According to transition-state theory on r²SCAN+rVV10 (no better than guessing on published processes), the initial uptake of (1-ethyl-1,4-cyclohexadiene)(ethylbenzene)ruthenium after the inhibitor acetic acid (100 Pa; a full layer wherever it stays) on clean ruthenium (0001) versus OH-terminated amorphous SiO<sub>2</sub> (4.1 OH/nm²) (10 Pa precursor partial pressure) (remark: this method missed its lab check on sticking probabilities; first steps on ideal surfaces, not a film's selectivity; one patch of a glass that a learned potential made; the reference surface relaxed to a lower form; the slab has a lower form; this approach missed its lab check on selectivity; uptake on Ru(0001) is rough; uptake on SiO2 is rough) has a log10 of the uptake rate on Ru(0001) over that on SiO2 (150 °C) of -10.7 and a log10 of the uptake rate on Ru(0001) over that on SiO2 (250 °C) of -9.3.
At the harmonic transition-state theory on r²SCAN+rVV10//rev-vdW-DF2 level, NH<sub>3</sub>* → NH<sub>2</sub>* + H* on Mo(110) precovered with 4.5 N(CH<sub>3</sub>)<sub>2</sub>/nm² (1.12 nm² of surface per periodic cell) (remark: the same calculation in rev-vdW-DF2 missed its lab check on clean surfaces' barriers; the barrier may be too high, as the path starts above the reactants' lowest state; the layer rearranges into a higher form than its reference, and a lower one may exist; any barrier to entering the layer is left out) shows a log10 of the reaction probability per collision from the gas (300 °C, if the layer doesn't block it) of -3.6.
At the B2GP-PLYP-D3(BJ)//ωB97X-D3(BJ) level, the gas-phase dissociation OEt → C2H5 + O (parent molecule: ethoxyl radical) (remark: not checked against measurements; a structure keeps a stray imaginary mode) shows a bond dissociation energy at 0 K of 3.83 eV.
According to r²SCAN+rVV10//rev-vdW-DF2, the reaction Al(CH3CH(CH2)CH3)2(Me-amd)* → Al(CH3CH(CH2)CH3)(Me-amd)* + CH3CH(CH2)CH3* on Al-terminated RuAl(100) (Me-amd: N,N'-dimethylacetamidinate) (remark: this method puts whole depositions too far uphill) has a reaction energy (each species adsorbed separately) of 0.12 eV.
At the r2SCAN meta-GGA level, Ge on P's site in zinc-blende GaP [F-43m] (in its lowest form at each charge) (remark: not checked against measurements) shows a relaxation volume (charge -1, Fermi level at the valence band top) of 5.5 Å³, a relaxation volume (charge -1, Fermi level at the conduction band bottom) of 8.6 Å³, a slope of the formation energy with tensile biaxial strain in the (001) plane (charge -1, Fermi level at the valence band top) of -35 meV/% and a slope of the formation energy with tensile strain under uniaxial stress along [110] (charge -1, Fermi level at the valence band top) of -17 meV/%.
At the DFT (PBEsol) level, rutile TiO<sub>2</sub> with 1 Ti replaced by Al and 1 by Ta in a supercell of 8 formula units (most stable configuration found, (110)-oriented film, -2% in-plane biaxial strain, Cm symmetry, axes of the ideal rutile cell, a ≤ b) (remark: the same calculation in PBEsol on the r2SCAN+rVV10 structure missed its lab check; for one orientation of the dopants) shows an optical permittivity along a of 6.16, an optical permittivity along b of 6.16 and an optical permittivity along c of 7.24.
At the HSE06 on r²SCAN geometries level, an O atom (bonded to 4 Zn; 3.68 Å from the defect) at an O vacancy (charge 0; the missing O was bonded to 1 Ga and 3 Zn; nearest metals Ga at 1.6 Å, Zn at 1.6 Å, Zn at 1.9 Å, Zn at 2.5 Å and Zn at 3.3 Å) in amorphous 1:3:6 indium-gallium-zinc oxide (remark: such values missed their lab check; a learned potential made the glass) shows a quadrupole coupling C_Q of ¹⁷O of 2.43 MHz.
At the r²SCAN+rVV10 level, the band of the wag of SiH2 bonded to Cl and Ge (one mode per cell) at the reacting site after the step SiH2Cl2(g) → SiH2Cl* + Cl* (at neighbouring atoms of two dimers in one row (bare Ge and bare Ge)) on otherwise H-passivated Si(001)-(2×1) surface (cell covering 2.4 square nanometres) (remark: not checked against measurements; this method's intensities are noisy on Si and Ge, and weak ones by twofold or more; the product may have lower forms) shows an infrared intensity (per cell, field normal to the surface) of 110 km/mol.